{"formula": "trigonal Fe2TiO6", "sg": "P312, trigonal", "case": "element: Fe", "xc": "r2SCAN, contact part", "Fermi contact hyperfine field at Fe [T]": 26.9}
{"formula": "triclinic Fe9O10", "sg": "P-1, triclinic", "case": "element: Fe", "xc": "r2SCAN, contact part", "Fermi contact hyperfine field at Fe [T]": 29.0}